Sr-site-substituted SrTiO3 in the perovskite structure (2 Ca per 8 f.u.), orthorhombic Pmm2, single special quasirandom structure, stress-free, pseudocubic axes a ≤ b ≤ c by DFT-LDA (remark: the same calculation in PBEsol on the r2SCAN+rVV10 structure missed its lab check) → electronic dielectric constant along a 6.29, high-frequency dielectric constant along b 6.27, high-frequency relative permittivity parallel to the c axis 6.10
BaTiO3 (perovskite, 8 f.u.) with 1 Y-for-Ti and 1 Nb-for-Ti substitutions, most favorable arrangement found, cell and ions relaxed, space group Cm (No. 8), referred to pseudo-cubic axes a ≤ b ≤ c by PBEsol on r2SCAN+rVV10 geometries (remark: this method missed its lab check) → electronic dielectric constant along a 5.46, high-frequency dielectric constant along b 5.46, high-frequency relative permittivity parallel to the c axis 5.25
rutile TiO2 with 1 Ti replaced by Si in a supercell of 8 formula units, (101) epi layer, fully strained to SnO2, sp. gr. P1, a, b, c directions of the ideal rutile cell by GGA-PBEsol (remark: the same calculation in PBEsol on the r2SCAN+rVV10 structure missed its lab check) → electronic dielectric constant along a 5.58, high-frequency dielectric constant along b 5.53, high-frequency relative permittivity parallel to the c axis 7.41
superlattice of alternating (110) layers of perovskite SrTiO3 and BaTiO3, 3 and 1 cation planes in turn, stress-free, space group Pm, pseudocubic axes a ≤ b by DFT-LDA (remark: the same calculation in PBEsol on the r2SCAN+rVV10 structure missed its lab check) → electronic dielectric constant along a 6.38, high-frequency dielectric constant along b 6.38, high-frequency relative permittivity parallel to the c axis 6.38
a (001) superlattice of perovskite SrTiO3 and BaTiO3, 1 and 1 cation planes in turn, stress-free, space group Cm, pseudocubic axes a ≤ b by DFT-LDA (remark: the same calculation in PBEsol on the r2SCAN+rVV10 structure missed its lab check) → electronic dielectric constant along a 6.30, high-frequency dielectric constant along b 6.30, high-frequency relative permittivity parallel to the c axis 6.37
perovskite CaTiO3 with 1 Y for Ti and 1 F for O in 8 formula units, lowest arrangement found, stress-free, space group P1, pseudocubic axes a ≤ b ≤ c by PBEsol on r2SCAN+rVV10 geometries (remark: this method missed its lab check) → electronic dielectric constant along a 5.55, high-frequency dielectric constant along b 5.52, high-frequency relative permittivity parallel to the c axis 5.33
F-doped rutile TiO2 with 4 F replacing O and 1 Ti vacancy per 8 formula units, lowest-energy config. found, stress = 0, SG C2/m, ideal rutile axes a ≤ b by GGA-PBEsol (remark: the same calculation in PBEsol on the r2SCAN+rVV10 structure missed its lab check) → electronic dielectric constant along a 5.80, high-frequency dielectric constant along b 5.80, high-frequency relative permittivity parallel to the c axis 6.36
perovskite CaSnO3, stress-free, space group Pnma, pseudocubic axes a ≤ b ≤ c by DFT-LDA (remark: the same calculation in PBEsol on the r2SCAN+rVV10 structure missed its lab check) → electronic dielectric constant along a 4.27, high-frequency dielectric constant along b 4.32, high-frequency relative permittivity parallel to the c axis 4.32